Calculated properties

r2SCAN predicts that a Pd₂SrAs₂(100) slab (#139) (8.7 Å film) has a mean distance to the nearest neighbour of 2.612 Å, a distance between the film's outermost nuclei of 7.009 Å and a shortest distance between two atoms of 2.468 Å.

PBEsol predicts that an aluminium nitride(110) slab (#225) (11.5 Å film) has a mean distance to the nearest neighbour of 1.963 Å, a distance between the film's outermost nuclei of 9.938 Å and a shortest distance between two atoms of 1.927 Å.

PBEsol predicts that the (010) surface of BaSeS (Cc) (4.8 Å film) has a mean distance to the nearest neighbour of 2.498 Å, a distance between the film's outermost nuclei of 3.577 Å and a shortest distance between two atoms of 2.241 Å.

PBE predicts that the (100) surface of CoAl (Pmmn) (8.0 Å film) has a mean distance to the nearest neighbour of 2.429 Å, a distance between the film's outermost nuclei of 6.869 Å and a shortest distance between two atoms of 2.389 Å.

PBEsol gives a Ti₂CN(10-10) slab (#166) (4.3 Å film) a mean distance to the nearest neighbour of 1.962 Å, a distance between the film's outermost nuclei of 3.904 Å and a shortest distance between two atoms of 1.846 Å.

PBEsol predicts that a (110) film of MgAu (about 9 Å thick, with Cd for the outermost Mg) has a mean distance to the nearest neighbour of 2.774 Å, a height between the outermost atoms of 7.043 Å and a distance from a replaced site to the nearest atom of the rest of the film of 2.824 Å.

rev-vdW-DF2 predicts that a freestanding sheet of Bi₂MnS₂Te₂ (#160) (2 layers) has a mean distance to the nearest neighbour of 2.817 Å, a height between the outermost atoms of 23.29 Å and a mean spacing of the layers of 13.06 Å.

PBEsol predicts that the (100) surface of ScAlPAs (Pmn21) (8.2 Å film) (remark: doubtful: the cells may differ in a second way, such as a distortion that only some of them made, so their differences needn't come from the stated change) has a mean distance to the nearest neighbour of 2.398 Å, a distance between the film's outermost nuclei of 6.430 Å and a shortest distance between two atoms of 2.312 Å.

PBEsol gives a tantalum monoarsenide(11-20) slab (#187) (6.8 Å film) a mean distance to the nearest neighbour of 2.560 Å, a distance between the film's outermost nuclei of 5.703 Å and a shortest distance between two atoms of 2.530 Å.

PBEsol gives the (110) surface of stishovite (SiO2) (P42/mnm) (5.9 Å film) a mean distance to the nearest neighbour of 1.701 Å, a distance between the film's outermost nuclei of 5.511 Å and a shortest distance between two atoms of 1.662 Å.

LDA gives a NbTaN₂(11-20) slab (#187) (8.8 Å film) a mean distance to the nearest neighbour of 2.127 Å, a distance between the film's outermost nuclei of 7.119 Å and a shortest distance between two atoms of 2.022 Å.

rev-vdW-DF2 gives a freestanding sheet of rhombohedral graphite (carbon) (3 layers) a mean distance to the nearest neighbour of 1.423 Å, a height between the outermost atoms of 6.704 Å and a mean spacing of the layers of 3.352 Å.

PBE+D3(BJ) predicts that a freestanding sheet of WNbSe₄ (#8) (1 layer) has a mean distance to the nearest neighbour of 2.550 Å, a height between the outermost atoms of 3.433 Å, a lattice constant a of 3.362 Å and a lattice constant b of 5.822 Å.

r2SCAN predicts that the (110) surface of half-Heusler TaFeSb (F-43m) (14.7 Å film) (remark: doubtful) has a mean distance to the nearest neighbour of 2.502 Å, a distance between the film's outermost nuclei of 12.92 Å and a shortest distance between two atoms of 2.398 Å.

PBEsol predicts that a CoTi(110) slab (#221) (16.6 Å film) has a mean distance to the nearest neighbour of 2.495 Å, a distance between the film's outermost nuclei of 14.66 Å and a shortest distance between two atoms of 2.346 Å.

PBE gives an Al₂CuNi(110) slab (#123) (6.2 Å film) a mean distance to the nearest neighbour of 2.497 Å, a distance between the film's outermost nuclei of 4.272 Å and a shortest distance between two atoms of 2.415 Å.